HSE06 run on Cu2 Hg1 In2 Se5 [Cm] finished: theoretical bandgap energy = 0.41 eV
rVV10 run on H2 Se1 Si1 [Cm], keeping the SiSH2 lattice (remark: without LO-TO splitting) finished: top zone-centre optical mode = 4249 1/cm
PBEsol run on Al3 Co2 Ir1 [P4/mmm] finished: magnetic moment = 0.04 Bohr magnetons per atom
AM05 run on Sc3Zn2Ge [P-3m1] finished: D(E) averaged from about 0.2 eV below to about 0.2 eV above E_F = 0.589 states/eV per atom
PBEsol run on Y2Pt3AuAl2 [P3m1], on the lattice of Y2Pt3NiAl2 finished: phonon-limited in-plane resistivity ρ_ab at 300 K = 15.00 uOhm cm, c-axis electron-phonon resistivity at 300 K = 32.36 uOhm cm, electron-phonon coupling strength λ = 0.342, 300 K electron mean free path = 8.188 nm
PET-OMAD-S (machine-learned potential) run on Sc3HfNb2P6 [C2/m] finished: V/N = 17.0 Å³/atom
r2SCAN run on Ca1 K1 O4 Rb1 Sn1 [P2/m] finished: V/N = 15.3 Å³/atom
HSE03 run on CsCl-type InLa [Pm-3m] finished: V/N = 30.7 Å³/atom
MS-B86bl run on In1 Ni1 Sn1 [P4/nmm] finished: D(E) averaged from about 0.2 eV below to about 0.2 eV above E_F = 0.360 states/eV per atom
r2SCAN run on ordered Mg0.25Hg0.125Zn0.625Se [P3m1], uniaxial strain ε = +3% along [11-20] finished: theoretical bandgap energy = 0.97 eV
r2SCAN run on Ca1 Ge1 Te2 [R-3m], at p = 1 GPa (remark: without LO-TO splitting) finished: top zone-centre optical mode = 200 1/cm
HSE06 run on ordered In0.6Al0.4P0.4Sb0.6 [R3m], (0001) plane strained biaxially by +3%, remaining dimensions unchanged finished: theoretical minimum direct band gap = 0.196 eV
HISS run on Cu1 Ge1 Hf1 [P6_3/mmc] finished: V/N = 15.8 Å³/atom
r2SCAN run on Si2 Ti2 V1 [P4/mbm], uniaxial strain ε = +0.5% along [110] (remark: without LO-TO splitting) finished: top zone-centre optical mode = 491 1/cm
PET-OMat-S (machine-learned potential) run on Al1 Zn4 [Cmmm] finished: V/N = 17.0 Å³/atom
PET-OMAD-S+D3(BJ) (machine-learned potential) run on Mg3 O8 Ta2 [R-3m] (remark: without LO-TO splitting) finished: top zone-centre optical mode = 886 1/cm
optPBE-vdW run on MgZn5S4Se2 [P3m1] finished: bulk modulus B_0 = 61 GPa
PBEsol run on Pd10 Ta1 V1 [C2/m] finished: bulk modulus B_0 = 213 GPa
PBEsol run on zinc blende cadmium(II) selenide, uniaxial strain ε = +2% along [110] finished: total energy per atom referenced to zero strain = 1.495 meV per atom, stress along the uniaxial loading direction (positive for tension) = 0.860 GPa
CHGNet 0.3.0 (machine-learned potential) run on anti-NiAs-type niobium mononitride, uniaxial strain ε = +1.5% along [1-100] finished: minimum optical phonon frequency ω_min at the Γ point (imaginary modes negative) = 80.63 1/cm
r2SCAN+D3(BJ) run on Pt1 S1 Te3 Ti1 [Pm] finished: shortest Ti nearest-neighbour distance = 2.387 Å, distance from Ti to its farthest first-shell neighbor = 2.853 Å
MACE-MPA-0 (machine-learned potential) run on Cs4RbCuO2Te [P4/mmm] finished: V/N = 37.6 Å³/atom
HSE06 run on Ruddlesden–Popper Cs2CdCl4 [I4/mmm] finished: theoretical minimum direct band gap = 4.955 eV
PET-OMat-S (machine-learned potential) run on Hg5S2Se3 [I-4m2] finished: elastic stiffness constant C44 = 22.48 GPa, Poisson's ratio (Hill) = 0.342, v_L (polycrystal) = 2.918 km s⁻¹, speed of sound (shear waves, polycrystal) = 1.430 km s⁻¹, θ_D from elastic constants = 155.2 K
rev-vdW-DF2 run on FeCuP [P4/nmm] finished: V/N = 12.0 Å³/atom
r2SCAN run on K2 Li2 Se4 Zr1 [C2/m] finished: theoretical bandgap energy = 1.22 eV
MACE-MPA-0 (machine-learned potential) run on Al6 Lu1 Ti1 [P4/mmm] finished: bulk modulus B_0 = 96 GPa
DD-RSH-CAM run on Na7 O6 Ta1 [R3] finished: theoretical bandgap energy = 6.33 eV
PBEsol run on Au1 Bi1 Te2 [R-3m] (remark: doubtful) finished: electron effective mass m* = 0.14 mₑ
r2SCAN run on C1 Mo2 Si1 [Pmm2] finished: formation energy per atom = -0.01 eV atom⁻¹
HSE06 run on Cu2 La1 Lu1 O2 Te2 [P4mm], keeping the LaLuCu2O2Se2 lattice finished: theoretical bandgap energy = 2.09 eV
PBEsol run on Cd1 Ge1 In2 O6 [R3] finished: minimum optical phonon frequency ω_min at the Γ point (imaginary modes negative) = 96.33 1/cm